Simulation summary

Task: estimate the CCSD(T)//ωB97X-D3(BJ) result for neutral loss of NCO on electron ionization of gaseous Zn(NCO)2 (products: Zn(NCO)⁺ + NCO + 2 e⁻) (remark: not checked against measurements).
Answer: thermochemical onset at 0 K 13.46 eV

Q: What does ωB97M-V//r2SCAN+rVV10 give for the reaction AsH3(g) + CH3* → AsH2* + CH4(g) (exchange with a surface group; the molecule's H atom bonds to the surface group's C atom, and the rest of the molecule stays on the surface) at a surface Ga atom at the trench's edge on otherwise bare β2(2×4)-reconstructed GaAs(001) surface (H adsorbed on a neighbouring As atom, 2.55 nm² slab cell) (remark: not checked against measurements)?
A: The adsorption energy before reaction (negative if bound) is -0.67 eV, the overall reaction energy, from separated reactants to separated products is -0.16 eV, the E_rxn with the gaseous product still adsorbed, relative to the separated reactants is -0.47 eV and the energy needed to release the adsorbed product into the gas phase is 0.30 eV.

Task: estimate the transition-state theory with Eckart tunneling on r2SCAN-D4//ωB97X-D3(BJ) result for the gas-phase reaction CH3CH2OH + cyclo[OSiH2OSiH2OSiH2] → CH3CH2OSiH2OSiH2OSiH2OH (second reactant: a molecular model of a siloxane ring of three Si; surface modeled: silica) (remark: not checked against measurements).
Answer: log10 of the high-pressure-limit rate constant (cm³ molecule⁻¹ s⁻¹) at 100 °C -24.9, log10 of the high-pressure-limit rate constant (cm³ molecule⁻¹ s⁻¹) at 200 °C -22.7, log10 of the high-pressure-limit rate constant (cm³ molecule⁻¹ s⁻¹) at 300 °C -21.3 and log10 of the high-pressure-limit rate constant (cm³ molecule⁻¹ s⁻¹) at 400 °C -20.2

Q: What does DLPNO-CCSD(T)/CBS//B3LYP-D4 plus ωB97M-V/SMD solvation give for aqueous Ga-As scission with HF as the etching species (Ga(OH)2(H2O)-AsH2 cluster for GaAs) (extra explicit waters: 3, etchant: 1 M, path: new group binds to the metal first) (remark: this method missed its lab check; the change with temperature is unreliable; the metal has fewer neighbors than in many solids, so may react far more easily than its film; the metal may hold too few waters; ωB97M-V's barriers on metals are below measured ones)?
A: The log10 of the reaction rate per bond in 1/s from the Eyring equation at 80 °C with 1 M etchant is -0.1.